Computed values

Calculations on Na2BeSe2 (space group No. 72) with DFT-r2SCAN yield a mean atomic volume of 21.1 Å³/atom. Calculations on AuCrGeS3 (space group No. 63) with DFT-r2SCAN yield a mean atomic volume of 19.2 Å³/atom. With r²SCAN+rVV10, we obtain for Cs4Au6Se5 (space group No. 157) a mean atomic volume of 33.5 Å³/atom. With DFT-r2SCAN, we obtain for LaCuPH (space group No. 129) a mean atomic volume of 15.9 Å³/atom. Calculations on CoNi3 (space group No. 139) with DFT-r2SCAN yield a mean atomic volume of 10.6 Å³/atom. With r²SCAN+rVV10, we obtain for Ba2PdUS6 (space group No. 12) a mean atomic volume of 24.7 Å³/atom. Calculations on K3Ac2BiSe6 (space group No. 12) with r²SCAN+rVV10 yield a mean atomic volume of 32.6 Å³/atom. Calculations on ScZrPTe (space group R3m) with DFT-r2SCAN yield a mean atomic volume of 21.7 Å³/atom. Calculations on Li4(O2)9 (space group P21/c) with DFT-r2SCAN yield a mean atomic volume of 14.1 Å³/atom. With DFT-r2SCAN, we obtain for Ca8Mn3N8 (space group C2/m) a mean atomic volume of 16.1 Å³/atom. With DFT-r2SCAN, we obtain for Cr2Rh3Pt3 (space group No. 47) a mean atomic volume of 14.2 Å³/atom. Calculations on pyrochlore Pb2Eu2O7 with DFT-r2SCAN yield a mean atomic volume of 14.2 Å³/atom.